{"compound": "monoclinic PtNiPd6Ge4Si4", "space_group": "Cm", "method": "PBE", "remark": "doubtful: it includes the strain energy of another functional's geometry", "formation energy referenced to the Pm phases of Pd3NiGe2Si2 and Pd3PtGe2Si2 [meV per atom]": 0.226}